Calculated properties

At the r2SCAN level, a neutral vanadium vacancy in triclinic Li$_2$Al$_2$VO$_5$ [P$\bar{1}$] (V-rich regime) shows a defect formation enthalpy ΔH$_f$ of -0.3 eV.